Computed values

[HSE06 on r2SCAN geometries] a-InGaZnO4 (cooling rate 3 K/ps), O atom (bonded to 2 In and 1 Zn; 3.41 Å from the defect) at an O vacancy (charge 0; the missing O was bonded to 2 Ga and 2 Zn; nearest metals Ga at 1.5 Å, Zn at 1.8 Å, Zn at 1.9 Å, Ga at 2.4 Å and Zn at 3.5 Å) (remark: such values missed their lab check; a learned potential made the glass): ¹⁷O NMR quadrupolar coupling parameter C_Q = 5.14 MHz